Q: What does HSE06 on r²SCAN geometries give for an O atom (bonded to 2 Ga and 1 Zn; 3.91 Å from the defect) at interstitial H (charge -1; as H on metal; nearest metals In at 1.9 Å, In at 2.0 Å, Zn at 3.3 Å, Zn at 3.3 Å and Ga at 3.3 Å) in glassy InGaZnO₄ (remark: such values missed their lab check; a learned potential made the glass; usually not the lowest form at this charge)?
A: The nuclear quadrupole coupling constant C_Q of ¹⁷O is 5.86 MHz.

Q: What does LAK on r²SCAN geometries give for an O atom (bonded to 1 In, 1 Ga and 1 Zn; 3.04 Å from the defect) at an O vacancy holding two H (charge +2; as one H on metal and a hydroxyl; the missing O was bonded to 1 In, 1 Ga and 1 Zn; nearest metals Ga at 1.8 Å, Zn at 2.1 Å, In at 2.1 Å, Ga at 3.0 Å and Zn at 3.6 Å) in amorphous 2:1:1 indium-gallium-zinc oxide (remark: such values missed their lab check; a learned potential made the glass; includes a lasting rearrangement of the glass)?
A: The nuclear quadrupole coupling constant C_Q of ¹⁷O is 4.17 MHz.